First-principles data

With r2SCAN+rVV10, we obtain for anorthite (CaAl2Si2O8) in P-1 a heat of formation of -3.3 eV atom⁻¹. Experiment gives it a formation enthalpy of -4227.9 kJ/mol (298 K). Calculations on CdGa4Sb4S in R3m with r²SCAN yield a heat of formation of -0.3 eV atom⁻¹. Calculations on ZnMnSnO4 in P4122 with r²SCAN yield a heat of formation of -1.8 eV atom⁻¹. With r²SCAN, we obtain for Pt4Cu5Al in No. 2 a heat of formation of -0.4 eV atom⁻¹. With r²SCAN, we obtain for Mn6ZnGeN2 in P4/mmm a heat of formation of -0.4 eV atom⁻¹. Calculations on MgCdSn2P4 in I-4 with r2SCAN+rVV10 yield a heat of formation of -0.3 eV atom⁻¹. Calculations on SrTiN2 in No. 129 with HSE06+D3 yield a heat of formation of -1.6 eV atom⁻¹. Calculations on Sr2Rh12Sn7 in P-6 with r²SCAN yield a heat of formation of -0.5 eV atom⁻¹. Calculations on PtAlO4 in No. 65 with r²SCAN yield a heat of formation of -1.7 eV atom⁻¹. Calculations on Cu4HfTe4 in No. 121 with r²SCAN yield a heat of formation of -0.4 eV atom⁻¹. Calculations on LiSmSe2 in R-3m with r²SCAN yield a heat of formation of -1.9 eV atom⁻¹. Calculations on Sc2InS in No. 166 with r2SCAN+rVV10 yield a heat of formation of -1.3 eV atom⁻¹.